Simulation summary

DFT-r2SCAN predicts that intermetallic Ti$_6$IrPt$_5$ (C2/m, No. 12) has a magnitude of the Ti spin magnetic moment with spin-orbit coupling of 0.55 μB.
DFT-r2SCAN predicts that Ti2Co2Pt (Cmcm) has a magnitude of the Ti spin magnetic moment with spin-orbit coupling of 0.36 μB and a magnitude of the Co spin magnetic moment with spin-orbit coupling of 1.28 μB.
r2SCAN+U gives Rb$_2$CoAuO$_4$ (rubidium cobalt gold oxide) (Amm2, No. 38) a magnitude of the Co spin magnetic moment with spin-orbit coupling of 1.69 μB.
DFT-r2SCAN gives NpAsP (P4/nmm, No. 129) a magnitude of the Np spin magnetic moment with spin-orbit coupling of 2.79 μB.
DFT-r2SCAN gives intermetallic Mn$_2$Ni$_3$Ir$_3$ (Pmmm, No. 47) a magnitude of the Mn spin magnetic moment with spin-orbit coupling of 3.34 μB, a magnitude of the Ir spin magnetic moment with spin-orbit coupling of 0.13 μB and a net μ$_{spin}$ (SOC) of 7.76 μB per formula unit.
r2SCAN+rVV10 predicts that Rb$_2$MgPu$_2$Se$_6$ (rubidium magnesium plutonium selenide) (C2/m, No. 12) has a magnitude of the Pu spin magnetic moment with spin-orbit coupling of 3.97 μB and a net μ$_{spin}$ (SOC) of 7.75 μB per formula unit.
r2SCAN+U predicts that NaBi$_2$FeO$_6$ (sodium bismuth iron oxide) (R3, No. 146) has a magnitude of the Fe spin magnetic moment with spin-orbit coupling of 3.96 μB.
DFT-r2SCAN predicts that Na$_4$ScNp$_3$S$_8$ (sodium scandium neptunium sulfide) (R$\bar{3}$m, No. 166) has a magnitude of the Np spin magnetic moment with spin-orbit coupling of 3.48 μB and a net μ$_{spin}$ (SOC) of 11.62 μB per formula unit.